DFT results

Task: estimate the HISS result for N_O with an additional F near the a-SiO2/a-InGaZnO4 interface, model 2 (3.5 Å into the a-InGaZnO4 from interface 1) (remark: one site in one model; a metastable level in HSE06; the glass itself may hold the carrier; includes a wider rearrangement of the stack; its depth differs with its charge; the same calculation in HSE06 missed its lab check).
Answer: transition level above valence band of amorphous InGaZnO4 (0/-1) 2.62 eV